HSE06 on r²SCAN geometries run on amorphous Ga-Zn oxide (Ga:Zn = 1:5), O atom (bonded to 1 Ga and 2 Zn at 1.82 to 1.96 Å) (the lower in coupling of 2 such), defect-free, quenched sample 7 (remark: such values missed their lab check; a learned potential made the glass) finished: quadrupole coupling C_Q of ¹⁷O = 5.20 MHz
r2SCAN run on amorphous InZnO_x (In/Zn = 2/1), O atom (bonded to 2 In and 2 Zn at 1.97 to 2.23 Å), defect-free quenched configuration #5 (remark: such values missed their lab check; a learned potential made the glass) finished: quadrupole coupling C_Q of ¹⁷O = -2.11 MHz, field-gradient asymmetry η = 0.57
LAK on r²SCAN geometries run on amorphous phase of In-Ga-Zn-O with 3:1:2 cation stoichiometry, O atom (bonded to 2 In, 1 Ga and 1 Zn; 2.30 Å from the defect) at interstitial H (charge -1; as a hydroxyl; nearest metals Ga at 2.3 Å, In at 2.6 Å, In at 2.8 Å, In at 2.8 Å and Ga at 3.0 Å) (remark: such values missed their lab check; a learned potential made the glass; it may ionize in a larger cell; metals trap two of the electrons, and in HSE06 such forms are almost never as stable as charge +1) finished: quadrupole coupling C_Q of ¹⁷O = 2.41 MHz
r2SCAN run on amorphous phase of In-Ga-Zn-O with 2:1:3 cation stoichiometry, O atom (bonded to 4 In; 3.92 Å from the defect) at an O vacancy (charge +2; the missing O was bonded to 2 In and 1 Zn; nearest metals Zn at 2.1 Å, In at 2.4 Å, In at 2.8 Å, Zn at 3.1 Å and Zn at 3.1 Å) (remark: such values missed their lab check; a learned potential made the glass; includes a lasting rearrangement of the glass) finished: quadrupole coupling C_Q of ¹⁷O = -1.49 MHz, field-gradient asymmetry η = 0.26
HSE06 on r²SCAN geometries run on amorphous phase of In-Ga-Zn-O with 3:2:1 cation stoichiometry, O atom (bonded to 3 In; 2.84 Å from the defect) at interstitial H (charge -1; as a hydroxyl; nearest metals Ga at 2.3 Å, In at 2.3 Å, In at 2.6 Å, In at 2.9 Å and Ga at 2.9 Å) (remark: such values missed their lab check; a learned potential made the glass; it may ionize in a larger cell; metals trap two of the electrons, and in HSE06 such forms are almost never as stable as charge +1) finished: quadrupole coupling C_Q of ¹⁷O = 5.92 MHz
LAK on r²SCAN geometries run on amorphous phase of In-Ga-Zn-O with 2:3:1 cation stoichiometry, O atom (bonded to 2 In and 1 Ga; 3.50 Å from the defect) at an O vacancy (charge 0; the missing O was bonded to 2 In and 2 Ga; nearest metals In at 1.9 Å, Ga at 1.9 Å, Ga at 2.4 Å, In at 2.4 Å and In at 3.6 Å) (remark: such values missed their lab check; a learned potential made the glass) finished: quadrupole coupling C_Q of ¹⁷O = 4.42 MHz
HSE06 on r²SCAN geometries run on amorphous phase of In-Ga-Zn-O with 5:1:6 cation stoichiometry, O atom (bonded to 3 In and 1 Zn at 1.98 to 2.28 Å), defect-free quenched configuration #7 (remark: such values missed their lab check; a learned potential made the glass) finished: quadrupole coupling C_Q of ¹⁷O = -1.75 MHz
r2SCAN run on amorphous phase of In-Ga-Zn-O with 1:4:1 cation stoichiometry, O atom (bonded to 3 Ga at 1.85 to 2.08 Å), defect-free quenched configuration #6 (remark: such values missed their lab check; a learned potential made the glass) finished: quadrupole coupling C_Q of ¹⁷O = 5.38 MHz, field-gradient asymmetry η = 0.22
HSE06 on r²SCAN geometries run on amorphous phase of In-Ga-Zn-O with 5:1:3 cation stoichiometry, O atom (bonded to 4 In; 3.72 Å from the defect) at interstitial H (charge -1; as H on metal; nearest metals In at 1.8 Å, In at 2.0 Å, Zn at 2.5 Å, Zn at 2.7 Å and In at 2.9 Å) (remark: such values missed their lab check; a learned potential made the glass; usually not the lowest form at this charge) finished: quadrupole coupling C_Q of ¹⁷O = -2.84 MHz
LAK on r²SCAN geometries run on amorphous GaZnO_x (Ga/Zn = 5/1), O atom (bonded to 3 Ga; 3.53 Å from the defect) at an O vacancy (charge +2; the missing O was bonded to 3 Ga; nearest metals Ga at 1.9 Å, Ga at 2.2 Å, Ga at 2.3 Å, Ga at 3.0 Å and Ga at 3.5 Å) (remark: such values missed their lab check; a learned potential made the glass) finished: quadrupole coupling C_Q of ¹⁷O = 3.76 MHz
LAK on r²SCAN geometries run on amorphous In-Zn oxide (In:Zn = 1:2), O atom (bonded to 1 In and 3 Zn; to 2 In and 2 Zn without the defect; 2.00 Å from the defect) at an O vacancy (charge +2; the missing O was bonded to 5 Zn; nearest metals Zn at 2.0 Å, Zn at 2.1 Å, Zn at 2.1 Å, Zn at 2.5 Å and Zn at 2.5 Å) (remark: such values missed their lab check; a learned potential made the glass; includes a lasting rearrangement of the glass; the sign means little, as η is near 1) finished: quadrupole coupling C_Q of ¹⁷O = -2.16 MHz
HSE06 on r²SCAN geometries run on amorphous In-Zn oxide (In:Zn = 5:1), O atom (bonded to 3 In and 1 Zn; 3.15 Å from the defect) at an O vacancy (charge +2; the missing O was bonded to 1 In and 2 Zn; nearest metals In at 2.2 Å, Zn at 2.3 Å, Zn at 2.5 Å, In at 3.2 Å and In at 3.7 Å) (remark: such values missed their lab check; a learned potential made the glass) finished: quadrupole coupling C_Q of ¹⁷O = 1.72 MHz
HSE06 on r²SCAN geometries run on amorphous GaZnO_x (Ga/Zn = 1/2), O atom (bonded to 1 Ga and 3 Zn; 3.19 Å from the defect) at an O vacancy (charge 0; the missing O was bonded to 4 Zn; nearest metals Zn at 1.7 Å, Zn at 1.8 Å, Zn at 2.0 Å, Zn at 3.1 Å and Zn at 3.3 Å) (remark: such values missed their lab check; a learned potential made the glass) finished: quadrupole coupling C_Q of ¹⁷O = -3.14 MHz
HSE06 on r²SCAN geometries run on amorphous InGaO_x (In/Ga = 1/2), O atom (bonded to 1 In and 2 Ga; 2.63 Å from the defect) (the lower in coupling of 2 such) at an O vacancy holding two H (charge 0; as two H on metals; the missing O was bonded to 3 Ga; nearest metals Ga at 1.9 Å, Ga at 2.3 Å, Ga at 2.4 Å, Ga at 2.9 Å and Ga at 3.0 Å) (remark: such values missed their lab check; a learned potential made the glass) finished: quadrupole coupling C_Q of ¹⁷O = 4.09 MHz
HSE06 on r²SCAN geometries run on amorphous GaZnO_x (Ga/Zn = 1/1), O atom (bonded to 2 Ga and 1 Zn at 1.84 to 2.11 Å), defect-free quenched configuration #4 (remark: such values missed their lab check; a learned potential made the glass; the sign means little, as η is near 1) finished: quadrupole coupling C_Q of ¹⁷O = -4.38 MHz
r2SCAN run on amorphous Ga-Zn oxide (Ga:Zn = 2:1), O atom (bonded to 3 Ga at 1.89 to 2.00 Å), defect-free, quenched sample 7 (remark: such values missed their lab check; a learned potential made the glass) finished: quadrupole coupling C_Q of ¹⁷O = 5.70 MHz, field-gradient asymmetry η = 0.56
LAK on r²SCAN geometries run on amorphous phase of In-Ga-Zn-O with 4:1:1 cation stoichiometry, O atom (bonded to 1 In, 1 Ga and 2 Zn; 2.56 Å from the defect) at an O vacancy holding two H (charge 0; as two H on metals; the missing O was bonded to 3 In and 1 Zn; nearest metals In at 2.2 Å, Zn at 2.2 Å, In at 2.3 Å, In at 2.5 Å and Ga at 3.2 Å) (remark: such values missed their lab check; a learned potential made the glass; the sign means little, as η is near 1) finished: quadrupole coupling C_Q of ¹⁷O = 2.41 MHz
LAK on r²SCAN geometries run on amorphous In-Ga-Zn oxide (In:Ga:Zn = 3:1:1), O atom (bonded to 2 In, 1 Ga and 1 Zn; to 1 In, 1 Ga and 1 Zn without the defect; 2.96 Å from the defect) at an O vacancy holding two H (charge +2; as one H on metal and a hydroxyl; the missing O was bonded to 4 In; nearest metals In at 2.1 Å, In at 2.5 Å, In at 2.6 Å, In at 3.1 Å and In at 3.7 Å) (remark: such values missed their lab check; a learned potential made the glass; the sign means little, as η is near 1) finished: quadrupole coupling C_Q of ¹⁷O = -2.46 MHz
HSE06 on r²SCAN geometries run on amorphous InZnO_x (In/Zn = 1/1), O atom (bonded to 3 In and 1 Zn; 2.90 Å from the defect) at interstitial H (charge +1; as a hydroxyl; nearest metals Zn at 2.5 Å, Zn at 2.5 Å, Zn at 2.5 Å, In at 2.7 Å and In at 2.8 Å) (remark: such values missed their lab check; a learned potential made the glass; includes a lasting rearrangement of the glass) finished: quadrupole coupling C_Q of ¹⁷O = -3.21 MHz
LAK on r²SCAN geometries run on amorphous InGaO_x (In/Ga = 1/5), O atom (bonded to 3 Ga; 2.43 Å from the defect) at interstitial H (charge -1; as H on metal; nearest metals Ga at 1.6 Å, Ga at 2.3 Å, Ga at 2.4 Å, Ga at 2.8 Å and Ga at 3.0 Å) (remark: such values missed their lab check; a learned potential made the glass; usually not the lowest form at this charge) finished: quadrupole coupling C_Q of ¹⁷O = 5.53 MHz
LAK on r²SCAN geometries run on amorphous In-Ga-Zn oxide (In:Ga:Zn = 1:2:1), O atom (bonded to 2 Ga and 1 Zn; to 3 Ga and 1 Zn without the defect; 3.47 Å from the defect) at an O vacancy with one H 3.3 Å away (charge -1; as H on metal; the missing O was bonded to 2 Ga and 1 Zn; the metals nearest to the vacant site are In at 1.5 Å, Ga at 1.8 Å, Zn at 2.1 Å, In at 3.2 Å and Ga at 3.3 Å) (remark: such values missed their lab check; a learned potential made the glass; metals trap two of the electrons, and in HSE06 such forms are almost never as stable as charge +1) finished: quadrupole coupling C_Q of ¹⁷O = 3.82 MHz
r2SCAN run on amorphous InGaO_x (In/Ga = 1/1), O atom (bonded to 1 In and 2 Ga; 2.60 Å from the defect) at an O vacancy (charge 0; the missing O was bonded to 3 In and 1 Ga; nearest metals Ga at 1.6 Å, In at 2.1 Å, In at 2.6 Å, In at 2.6 Å and Ga at 3.6 Å) (remark: such values missed their lab check; a learned potential made the glass; the sign means little, as η is near 1) finished: quadrupole coupling C_Q of ¹⁷O = 3.30 MHz, field-gradient asymmetry η = 0.92
HSE06 on r²SCAN geometries run on amorphous InGaO_x (In/Ga = 2/1), O atom (bonded to 2 In and 2 Ga; 3.35 Å from the defect) at an O vacancy holding one H (charge +1; as H on metal; the missing O was bonded to 4 In; nearest metals In at 2.2 Å, In at 2.2 Å, In at 2.4 Å, In at 2.6 Å and In at 3.6 Å) (remark: such values missed their lab check; a learned potential made the glass; the sign means little, as η is near 1) finished: quadrupole coupling C_Q of ¹⁷O = 3.07 MHz
LAK on r²SCAN geometries run on amorphous InGaO_x (In/Ga = 3/1), O atom (bonded to 2 In and 1 Ga; 2.75 Å from the defect) at interstitial H (charge +1; as a hydroxyl; nearest metals Ga at 2.2 Å, In at 2.6 Å, In at 3.0 Å, Ga at 3.1 Å and In at 3.2 Å) (remark: such values missed their lab check; a learned potential made the glass) finished: quadrupole coupling C_Q of ¹⁷O = 4.74 MHz